Simulation summary

## Si2O3F2 (space group P321, trigonal)
HSE results
calculated band gap: 8.26 eV

## In3Rh4Ni9 (space group P-43m, cubic)
r²SCAN results
magnetic moment: 0.41 μB per atom

## Ca2ScS3 (space group P-3m1)
r²SCAN results
formation energy: -2.31 eV per atom

## Zr5Sb4 (space group P63/mcm, hexagonal)
GGA-PBEsol results
volume: 21.5 Å³ per atom

## Bi2VLu (space group C2/m, monoclinic)
r2SCAN+rVV10 results
volume: 26.1 Å³ per atom

## W3SiN5 (space group P-6m2, hexagonal)
r²SCAN results
density: 12.04 g/cm³
energy above competing phases: 331 meV/atom
cohesive energy: 6.25 eV/atom
states at Fermi level: 0.34 per eV per atom

## RuSr3O5 (space group Pnnm, orthorhombic)
r²SCAN results
remark: the magnetic order is undecided
largest atomic moment: 1.08 μB
magnetisation: 0.18 T
size of the spin polarisation at Fermi level: 100 %
lead of parallel spins over the best other order: 2 meV per magnetic atom

## Ta5B2As (space group I4/mcm, tetragonal)
r²SCAN results
magnetic moment: 0.00 μB per atom

## beta-Li3AsO4, (110) facet
r²SCAN results
surface energy: 0.55 J/m²

## Ba2Ta4Se3S5 (space group Pm)
r2SCAN+rVV10 results
mean linear thermal expansion at 300 K in the full quasi-harmonic approximation by r2SCAN: 7.5 10⁻⁶/K
share of the positive part of the expansion at 300 K that modes with a negative Grüneisen parameter cancel, by r2SCAN: 0.00 %

## Fe2AgNaS4 (space group Pc, monoclinic)
r²SCAN results
formation energy: -0.67 eV per atom

## SnY2BaSe6 (space group P-62m, hexagonal)
r²SCAN results
formation energy: -1.51 eV per atom